{"formula": "Ba2Zn4InGa3", "sg": "#115", "xc": "r²SCAN", "nearest neighbours (Zn–Ga) [Å]": 2.64, "nearest neighbours (Zn–In) [Å]": 2.75, "nearest neighbours (Ba–Zn) [Å]": 3.46}
{"formula": "KNa2CuBr4", "sg": "#63", "xc": "r2SCAN+rVV10", "nearest neighbours (Cu–Br) [Å]": 2.44, "nearest neighbours (Na–Br) [Å]": 2.88, "nearest neighbours (K–Br) [Å]": 3.28}
{"formula": "Sr2ZrIr4Ge3", "sg": "#115", "xc": "r²SCAN", "nearest neighbours (Ir–Ge) [Å]": 2.49, "nearest neighbours (Zr–Ir) [Å]": 2.63, "nearest neighbours (Sr–Ge) [Å]": 3.24}
{"formula": "MgGa", "sg": "#63", "xc": "r²SCAN", "nearest neighbours (Ga–Ga) [Å]": 2.53, "nearest neighbours (Mg–Ga) [Å]": 2.73}
{"formula": "Ca2AgP", "sg": "#11", "xc": "r²SCAN", "nearest neighbours (Ag–P) [Å]": 2.84, "nearest neighbours (Ca–P) [Å]": 2.99}
{"formula": "NiCu4Zn3", "sg": "#71", "xc": "r²SCAN", "nearest neighbours (Cu–Zn) [Å]": 2.51, "nearest neighbours (Ni–Zn) [Å]": 2.54}
{"formula": "Sr2Rh2Sn3", "sg": "#12", "xc": "r²SCAN", "nearest neighbours (Rh–Sn) [Å]": 2.69, "nearest neighbours (Sr–Rh) [Å]": 3.11}
{"formula": "C16H13Cl3N2O3S", "sg": "P-1", "xc": "r2SCAN+rVV10", "nearest neighbours (H–O) [Å]": 0.99, "nearest neighbours (C–H) [Å]": 1.09, "nearest neighbours (C–O) [Å]": 1.21, "nearest neighbours (C–N) [Å]": 1.31, "nearest neighbours (C–C) [Å]": 1.37, "nearest neighbours (C–Cl) [Å]": 1.71}
{"formula": "Ba2SrCaAu", "sg": "#123", "xc": "r²SCAN", "nearest neighbours (Sr–Au) [Å]": 3.12, "nearest neighbours (Ba–Au) [Å]": 3.21, "nearest neighbours (Ba–Ca) [Å]": 4.47}
{"formula": "Ni4IrPd3", "sg": "I4/mmm", "xc": "r²SCAN", "nearest neighbours (Ni–Ir) [Å]": 2.57, "nearest neighbours (Ni–Pd) [Å]": 2.57}
{"formula": "CuAuZn3", "sg": "#63", "xc": "r²SCAN", "nearest neighbours (Cu–Zn) [Å]": 2.65, "nearest neighbours (Au–Zn) [Å]": 2.67, "nearest neighbours (Zn–Zn) [Å]": 2.67}
{"formula": "Y2RhGeSi", "sg": "C2/m", "xc": "r²SCAN", "nearest neighbours (Si–Si) [Å]": 2.45, "nearest neighbours (Rh–Si) [Å]": 2.46, "nearest neighbours (Rh–Ge) [Å]": 2.50, "nearest neighbours (Y–Ge) [Å]": 3.00, "nearest neighbours (Y–Si) [Å]": 3.00}
{"formula": "Ba2HfNbN4", "sg": "#99", "xc": "r²SCAN", "nearest neighbours (Nb–N) [Å]": 1.85, "nearest neighbours (Hf–N) [Å]": 1.98, "nearest neighbours (Ba–N) [Å]": 2.78}
{"formula": "CaGeSiO5", "sg": "#15", "xc": "r²SCAN", "nearest neighbours (Si–O) [Å]": 1.63, "nearest neighbours (Ge–O) [Å]": 1.80, "nearest neighbours (Ca–O) [Å]": 2.25}
{"formula": "Na3Ca2PaS6", "sg": "#12", "xc": "r²SCAN", "nearest neighbours (Pa–S) [Å]": 2.65, "nearest neighbours (Ca–S) [Å]": 2.82, "nearest neighbours (Na–S) [Å]": 2.88}
{"formula": "Ca3GeCl8", "sg": "#166", "xc": "r2SCAN+rVV10", "nearest neighbours (Ge–Cl) [Å]": 2.69, "nearest neighbours (Ca–Cl) [Å]": 2.72}
{"formula": "MnCu4", "sg": "#87", "xc": "r²SCAN", "nearest neighbours (Cu–Cu) [Å]": 2.55, "nearest neighbours (Mn–Cu) [Å]": 2.57}
{"formula": "Tl3Mg2SbS6", "sg": "#12", "xc": "r²SCAN", "nearest neighbours (Sb–S) [Å]": 2.52, "nearest neighbours (Mg–S) [Å]": 2.62, "nearest neighbours (Tl–S) [Å]": 3.17}
{"formula": "Na5CrBr8", "sg": "Cmmm", "xc": "r2SCAN+U+rVV10", "nearest neighbours (Cr–Br) [Å]": 2.54, "nearest neighbours (Na–Br) [Å]": 2.87}
{"formula": "LaRhPtIn", "sg": "#187", "xc": "r²SCAN", "nearest neighbours (Rh–In) [Å]": 2.73, "nearest neighbours (Pt–In) [Å]": 2.76, "nearest neighbours (La–Rh) [Å]": 3.10, "nearest neighbours (La–Pt) [Å]": 3.11}
{"formula": "Sc2SiTe", "sg": "R-3m", "xc": "r²SCAN", "nearest neighbours (Sc–Si) [Å]": 2.72, "nearest neighbours (Sc–Te) [Å]": 2.99}
{"formula": "Ni8Ge2P", "sg": "#71", "xc": "r²SCAN", "nearest neighbours (Ni–P) [Å]": 2.13, "nearest neighbours (Ni–Ge) [Å]": 2.40, "nearest neighbours (Ni–Ni) [Å]": 2.45}
{"formula": "Nb2Mn21B6", "sg": "#225", "xc": "r²SCAN", "nearest neighbours (Mn–B) [Å]": 2.13, "nearest neighbours (Mn–Mn) [Å]": 2.42, "nearest neighbours (Nb–Mn) [Å]": 2.55}
{"formula": "YNb2Al4", "sg": "#139", "xc": "r²SCAN", "nearest neighbours (Al–Al) [Å]": 2.67, "nearest neighbours (Nb–Nb) [Å]": 2.74, "nearest neighbours (Y–Al) [Å]": 2.98}